Computed values

SCAN run on InAlSe2 (space group Cm) finished: calculated electronic band gap = 1.1 eV
DFT-PBEsol run on Cu6CoPt (space group P4/mmm), (001) plane strained biaxially by +2.4%, remaining dimensions unchanged finished: calculated electronic band gap = 0.0 eV